According to rev-vdW-DF2, an ordered monolayer of the thiol C10H5F17S (R-SH → RS* + ½ H2, R = 1H,1H,2H,2H-perfluorodecyl) on bare Ta(110) surface (3.26 × 10¹⁴ molecules/cm², 1 per cell) (remark: not checked against measurements) has a reaction energy per molecule (from the uncoated surface and the gas, negative if favourable) of -3.57 eV, a reaction energy per area (from the uncoated surface and the gas, negative if favourable) of -11.6 eV/nm² and a work function of the uncoated surface of 4.95 eV.
At the PBEsol on r2SCAN+rVV10 geometries level, SrTiO₃ (perovskite, 8 f.u. cell, 1 In in place of Ti, 1 F in place of O) (most favorable arrangement found, cell and ions relaxed, space group P1, referred to pseudo-cubic axes a ≤ b ≤ c) (remark: this method missed its lab check) shows an optical permittivity along a of 5.62, an optical permittivity along b of 5.66 and an optical permittivity along c of 5.37.
According to CCSD(T)//ωB97X-D3(BJ), the gas-phase dissociative ionization e⁻ + TaO(NH2)3 → Ta(NH2)3 + O⁺ + 2 e⁻ (remark: not checked against measurements) has a thermochemical threshold energy at 0 K of 21.88 eV.
According to ωB97X-D3(BJ), gaseous TaF4(NHtBu)⁻ (doublet, anion of: (tert-butylamido)tetrafluorotantalum) has a Hirshfeld charge on the Ta atom of 0.60 e, a least positive Hirshfeld charge on one F atom of -0.36 e, a most positive Hirshfeld charge on one F atom of -0.30 e, a Hirshfeld charge on the tert-butylamido ligand of -0.29 e, a Hirshfeld spin population on the Ta atom of 0.79 and a lowest Hirshfeld spin population on one F atom of 0.01.
According to PBEsol ΔSCF on r2SCAN+rVV10 geometries, a Cl atom (bonded to H, and to Ru of the surface) of intact adsorbed HCl on bare RuAl(110) (coverage 1.00 per nm²) (remark: its lab check passed, but had no case like this; at best metastable, as a reacted form is lower) has a core-level Cl 2p3/2 binding energy (from the Fermi level, calibrated to one measured line) of 200.63 eV.
According to HSE06 on r2SCAN geometries, a Ga atom (with a share of the trapped electrons; neighbours O at 1.82, 1.89 and 1.89 Å; nearest metal Ga at 2.52 Å; 1.57 Å from the defect) at an O vacancy (charge 0; the missing O was bonded to 2 Ga and 1 Zn; nearest metals Ga at 1.5 Å, Ga at 1.6 Å, Zn at 2.0 Å, Zn at 2.7 Å and Zn at 3.6 Å) in amorphous Ga-Zn-O with Ga:Zn = 1:2 (remark: such values missed their lab check; a learned potential made the glass) has a quadrupole coupling C_Q of ⁷¹Ga of -14.0 MHz and a field-gradient asymmetry η of 0.72.
At the r²SCAN level, an In atom (bonded to 6 O; 2.63 Å from the defect) at interstitial H (charge +1; as a hydroxyl; nearest metals Zn at 2.5 Å, Zn at 2.5 Å, In at 2.6 Å, In at 2.8 Å and In at 3.1 Å) in non-crystalline InGaZnO₄ (remark: such values missed their lab check, which had only other elements; a learned potential made the glass; includes a lasting rearrangement of the glass) shows a quadrupole coupling C_Q of ¹¹⁵In of 268 MHz and a field-gradient asymmetry η of 0.58.
At the r2SCAN+rVV10 level, an isolated slab with 8 metal-atom layers built from bulk ferroelectric Pca21 HfO₂ in the (101) orientation (polar axis along c, 1 NH₃ adsorbed on each surface per 36 Å² cell) (remark: not checked against measurements; it may have no barrier to the lower form; sensitive to the arrangement of H; only metastable; the k-mesh can miss a band edge) shows an ionisation energy (polarization's positive face) of 3.65 eV, an ionisation energy (polarization's negative face) of 5.90 eV, an electron affinity (polarization's positive face) of 1.25 eV, an electron affinity (polarization's negative face) of 3.49 eV and a theoretical band gap (counting any surface states) of 2.40 eV.